compound  system  functional  remark  nuclear quadrupole coupling constant C_Q of ¹⁷O [MHz]
amorphous InGaZnO4 of low density (4.75 g/cm³)  O atom (bonded to 1 In and 2 Ga; 3.48 Å from the defect) at interstitial H (charge -1; as a hydroxyl; nearest metals Ga at 2.4 Å, In at 2.5 Å, In at 2.6 Å, In at 2.8 Å and Ga at 3.0 Å)  LAK on r2SCAN geometries  such values missed their lab check; a learned potential made the glass; it may ionize in a larger cell; metals trap two of the electrons, and in HSE06 such forms are almost never as stable as charge +1  3.97